DFT results

TiSiN2O (Cc, no. 9) by PBEsol => volume 14.2 Å³ per atom